## AuPdSn2 intermetallic (space group P-3m1), (11-20) surface, 8.5 Å thick layer
PBE results
work function: 4.42 eV

## Fe4Ni intermetallic, (100)-oriented slab, around 12 Å thick, {211} surface in the parent cubic setting, substitutional Ru on the outermost Fe sites
PBE+rVV10L results
work function: 4.81 eV

## 6R-CaSi2(11-20) slab, 5.8 Å thick layer
PBE+D3 results
work function: 3.83 eV

## WCr2Si6 (tungsten chromium silicide) (space group C222), (001) surface, 6.4 Å thick layer
PBEsol results
remark: doubtful
work function: 4.45 eV